Calculated properties

Ge (Fd-3m), in tension along [110], other stresses relaxed | HSE06 on r2SCAN geometries (remark: on a coarse k-mesh that may miss the band edges) | Eg at the highest stress reached with r2SCAN: 0.00 eV
GaAs (gallium arsenide), Bi substitutional on As, with the pure elements as reservoirs | r2SCAN with HSE06 band edges (remark: not checked against measurements) | defect formation energy E^f for a mid-gap Fermi level: 1.35 eV | equilibrium charge state for a mid-gap Fermi level: 0.00 e
amorphous gallium-zinc oxide (2:1 Ga:Zn), O atom (neighbours Ga at 1.83 Å (which has 3 O), Zn at 2.10 Å (4 O), Ga at 2.11 Å (5 O), Zn at 2.11 Å (4 O); 3.21 Å from the defect) at an O vacancy (charge +1; the missing O was bonded to 3 Ga; nearest metals Ga at 1.5 Å, Ga at 2.0 Å, Ga at 2.9 Å, Zn at 3.4 Å and Ga at 3.5 Å) | r2SCAN (remark: a learned potential made the glass; this form is never the stable one in HSE06) | s-projected atomic spin population (PAW sphere): 0.004 electrons | p-electron spin moment of the atom within its PAW sphere: 0.097 electrons
Si (silicon), Al–Au defect pair (Al_Si–Au_Si), charge -1, spin 1/2, about Cs symmetry, nucleus: Si with 4 Si at 2.35 to 2.37 Å, 2.36 Å from the atom with the most spin, mean of 2 alike | HSE06 (remark: the isotropic part lacks core polarization) | ²⁹Si isotropic hyperfine coupling constant: -14.8 MHz | ²⁹Si dipolar hyperfine coupling T (A∥ = a_iso + 2T): -3.89 MHz
[HfCl₄···Si(OSiH₃)₃]‡ transition state on the gas-phase pathway to HfCl₃ + SiCl(OSiH₃)₃, doublet path; second reactant: a molecular model of an E′ centre, which is a threefold Si with an unpaired electron; surface modeled: silica | ωB97X-D3(BJ) (remark: another of the model's groups binds in the highest saddle, which may lie too low) | abs(ν_imag): 73 cm-1 | Hf–O distance for the extra bond between the two reactants: 2.35 angstrom | MBO of the extra Hf–O bond between the two reactants: 0.26 | Hf–Si distance for the extra bond between the two reactants: 2.73 angstrom | MBO of the extra Hf–Si bond between the two reactants: 0.49 | sum of Hirshfeld atomic charges Σq over the fragment from reactant 1: -0.12 e
transition state in the aqueous oxidation of the Ge-Si bond of GeH2(SiH3)-SiH3 (a cluster model of SiGe) by ClO⁻, 3 further explicit waters, etchant at 1 mol/L, one-step oxidation; at this point: Ge-O forms, Si-O forms, Ge-Si breaks and O-Cl breaks | B3LYP-D4/C-PCM | Ge–Si distance to the leaving group: 2.484 angstrom | magnitude of the unstable-mode frequency: 316 cm-1 | forming Ge–O bond distance: 2.743 angstrom | angle θ between the incipient bond and the bond to the leaving group (LG): 41 °
single Rh atom on suspended 1H-MoS₂ monolayer with a 21.8° 5-7 tilt grain boundary having Mo-Mo bonds | HSE06+rVV10 on r2SCAN+rVV10 geometries (remark: not checked against measurements; leaving the opening costs more) | barrier to cross the sheet from its landing position: 1.27 eV
Re-for-Pt substitution in a freestanding 1T-phase PtSe₂ monolayer | HSE06 (remark: a charge is only barely stable; such values missed their lab check) | (0/-) acceptor level above the valence band: 1.92 eV | (0/-) acceptor level below the conduction band: 0.06 eV | ε(0/-1) vs. vacuum: -4.21 eV
gas-phase reaction AsEt2 → AsEt + Et | a collision-limit estimate on r2SCAN-D4//PBE0-D3(BJ) (remark: not checked against measurements) | log10 of an upper bound on the high-pressure rate constant in s⁻¹ at 200 °C: -4.7 | log10 of an upper bound on the high-pressure rate constant in s⁻¹ at 300 °C: -0.4 | log10 of an upper bound on the high-pressure rate constant in s⁻¹ at 400 °C: 2.6
Mg-doped rutile TiO₂ with 1 Mg replacing Ti and 1 O vacancy per 8 formula units, lowest arrangement found, (101) film clamped to the lattice of RuO2, space group P1 | PBEsol (remark: not checked against measurements; for one orientation of the dopants) | lowest Γ-point optical phonon frequency (23-atom cell, no LO-TO splitting): 60 cm-1 | highest optic-mode wavenumber at the Brillouin-zone centre (cell of 23 atoms, LO–TO splitting omitted): 850 cm-1
phenol adsorbed on bare Ir(111), coverage 0.98 per nm², intact | vdW-DF2 | shortest bond from adsorbate C to surface Ir: 2.27 angstrom
gaseous PtS2⁺, quartet, rearranged, cation of: platinum disulfide | B2GP-PLYP-D3(BJ)//ωB97X-D3(BJ) (remark: the doublet is spin-contaminated, so the true gap may differ much; a ground state's spin is unsure) | ΔE_elec (doublet − quartet): -0.09 eV
gaseous Sb(SiMe3)3⁺, doublet, cation of: tris(trimethylsilyl)antimony | ωB97X-D3(BJ) | Hirshfeld atomic charge of Sb: 0.18 e | Hirshfeld charge on each trimethylsilyl ligand: 0.27 e | Hirshfeld spin population ρ_spin(Sb): 0.77 | Hirshfeld spin population on each trimethylsilyl ligand: 0.08
CH₃NCH₂/HfN(100) with mixed Hf/N termination | r2SCAN+rVV10//rev-vdW-DF2 (remark: the same calculation in rev-vdW-DF2 missed its lab check on binding energies; the program warned about an electronic state) | ΔG of adsorption at 200 °C and a pressure of 10 Pa, harmonic adsorbate model: -1.18 eV | ΔG of adsorption at 300 °C and a pressure of 10 Pa, harmonic adsorbate model: -0.93 eV | ΔG of adsorption at 400 °C and a pressure of 10 Pa, harmonic adsorbate model: -0.67 eV
single indium adatom on a bare TiN(100) surface | RPBE (remark: the same calculation in r2SCAN+rVV10 missed its lab check on metal adatoms; the program warned about an electronic state) | Ead, free-atom reference (negative for exothermic adsorption): -1.141 eV
MoO2Cl2 adsorbed on Mo(110) precovered with 3.6 CH3 per nm², 1.12 nm² cell | r2SCAN+rVV10//rev-vdW-DF2 (remark: the same calculation in rev-vdW-DF2 missed its lab check on clean surfaces; it may split as it lands) | ΔE_ads relative to the clean surface (positive = weaker adsorption): 0.58 eV
one gold atom on an unsupported, defect-free monolayer of 1T-PtSe₂ | RPBE on r2SCAN+rVV10 geometries (remark: not checked against measurements) | barrier to cross the sheet from its landing position: 2.70 eV
amorphous In-Ga-Zn-O (In:Ga:Zn = 1:3:6), O atom (bonded to 1 In, 1 Ga and 1 Zn; 2.53 Å from the defect) at interstitial H (charge -1; as H on metal; nearest metals Ga at 1.6 Å, In at 2.4 Å, Zn at 2.9 Å, Ga at 2.9 Å and Ga at 3.0 Å) | HSE06 on r2SCAN geometries (remark: such values missed their lab check; a learned potential made the glass; usually not the lowest form at this charge; the sign means little, as η is near 1) | C_Q(¹⁷O): 3.54 MHz
glassy AlOF, reaction Al(NH3)2* + 3 F* → Al vacancy + AlF3(NH3)2(g) at a top Al atom (originally bonded to 4 F and 2 O), in a rebuilt form of the surface, 1.39 nm² cell | rev-vdW-DF2//r2SCAN+rVV10 (remark: not checked against measurements; a state may be metastable; one site of one small amorphous model) | energy change on desorption of the etch product: 3.34 eV
Hf dopant on the Zr site at the 180° (100) domain wall in orthorhombic Pca2_1 ZrO₂, with the tetragonal pattern kept and the polar layers in register, charge 0, defect at (0, 0, 0) of the non-polar parent's cell, one defect per 51 Å² of wall | r2SCAN+rVV10 (remark: not checked against measurements; the fixed cell favours places midway through a step) | E_bind (defect–wall, positive when attractive): -0.001 eV
the aqueous cleavage of the Ge-O bond of GeCl3-OGeH3 (a cluster model of GeO2) by water, 3 further explicit waters, in pure water, associative path | ωB97M-V/SMD//B3LYP-D4 (remark: this method missed its lab check; the vibrations don't confirm a saddle) | ΔG_TS1 relative to the sum of the isolated reactants (Ge–O bond making, T = 25 °C): 34.4 kJ mol⁻¹ | Gibbs free energy of the fourth transition state (Ge-O bond cleavage) relative to the separated reactants at 25 °C: 39.3 kJ mol⁻¹
SiO₂/Si(111) stack (structure 2), O atom (bonded to 1 H at 0.96 Å and 1 Si at 1.65 Å with an angle of 116°; 0.7 Å into the amorphous SiO2 from the interface) in a stack | HSE06 ΔSCF (remark: atoms' shifts narrowly missed their lab check; one small model of the interface) | EB − ⟨EB⟩ for O 1s (average taken inside the amorphous SiO₂): -1.06 eV
amorphous In-Ga-Zn-O (In:Ga:Zn = 3:1:2), O atom (bonded to 1 In and 3 Zn at 1.97 to 2.14 Å), defect-free, quenched sample 7 | r2SCAN with semicore states (remark: such values missed their lab check; a learned potential made the glass; the sign means little, as η is near 1) | C_Q(¹⁷O): 2.11 MHz
second intermediate in the aqueous cleavage of the Si-O bond of Si(OH)3-OAl(OH)3⁻ (a cluster model of a silicate of Al) by OH⁻, 3 further explicit waters, etchant at 1 mol/L, associative path; at this point: adduct | B3LYP-D4/C-PCM (remark: continuum solvation is poor at so high a charge) | Si–O distance to the leaving group: 1.950 angstrom